First-principles data

α-cristobalite SiO2(101) surface with 4.9 single silanol groups per nm², band of the wag of NH2 bonded to Mo (one mode per cell) at the reacting site after the step O-MoOCl3* + NH3 → O-MoOCl2(NH2)* + HCl (earlier: MoOCl4 binds at O-H and loses Cl as HCl), 1.6 nm² per periodic cell; r²SCAN+rVV10 (remark: not checked against measurements; the product may have lower forms); infrared intensity (per cell, field normal to the surface): 0.2 km/mol